[PBEsol on HSE06 geometries] 4H-SiC, Be_Si-B_C, 4H polytype, charge -2, spin 1/2, on the hexagonal site of Si and the quasi-cubic site of C, about Cs symmetry, nucleus: Si with 3 C at 1.89 to 1.91 Å and 1 B at 1.91 Å, 1.91 Å from the atom with the most spin (remark: the isotropic part lacks core polarization): A_iso(²⁹Si) = 17.0 MHz, axial spin-dipolar term b of the ²⁹Si A-tensor (A∥ = a_iso + 2b) = 0.66 MHz